First-principles data

A neutral Sc vacancy in ScGaAl2O6 (space group R3, #146) (40-atom simulation cell, with respect to the elemental phases) was studied in SevenNet-0 (machine-learned potential), where its formation energy equals 12.34 eV.

A neutral N vacancy in willemite-II trisilicon tetranitride (space group I-43d, #220) (Si-rich environment, 28 atoms per supercell) was studied in SevenNet-0 (machine-learned potential), where its formation energy equals 3.29 eV.

Within PET-OMAD-S (machine-learned potential), a neutral In vacancy in In2AlSb3 (space group I-4m2, #119) (30-atom simulation cell, with respect to the elemental phases) is found to have a formation energy of 2.13 eV.

Within PBE+D3(BJ), a neutral native Al interstitial in InAl5Sb6 (space group C222, #21) (24-atom simulation cell, with respect to the elemental phases) (remark: doubtful: it includes the strain energy of another functional's geometry) is found to have a formation energy of 2.20 eV.

Neutral antisite Si on the Pt sublattice in MnP-type platinum monosilicide (Pt-rich environment, 32 atoms per supercell) was studied in optB88-vdW (remark: doubtful: it includes the strain energy of another functional's geometry), where its formation energy equals 4.28 eV.

A neutral native Sb interstitial in ordered Sb2Se1.5Te1.5 (space group P-1, #2) (30-atom simulation cell, with respect to the elemental phases) was studied in PBE+D3(BJ), where its formation energy equals 1.62 eV.

A neutral Si vacancy (site 1 of 2) in TaTi3Si4 (space group Pmmm, #47) (32-atom simulation cell, with respect to the elemental phases) was studied in MACE-MPA-0 (machine-learned potential), where its formation energy equals 1.65 eV.

Within PET-OMat-S (machine-learned potential), a neutral Na vacancy in Cs2NaAsO4 (space group P21/m, #11) (32-atom simulation cell, with respect to the elemental phases) is found to have a formation energy of 3.41 eV.